Simulation summary

| crystal | system | method | remark | ⁴³Ca Fermi-contact hyperfine constant [MHz] | anisotropic ⁴³Ca hyperfine constant b (A∥ = a + 2b) [MHz] |
|---|---|---|---|---|---|
| m-hafnium(IV) oxide | nearest-neighbor Zr_Hf–Ca_Hf pair, charge -1, spin 1/2, about C1 symmetry, nucleus: Ca with 7 O at 2.20 to 2.39 Å, part of the defect, 2.36 Å from the atom with the most spin | DD-PBE0 on HSE06 geometries | this charge is never the stable one; the isotropic part lacks core polarization | -9.19 | -2.45 |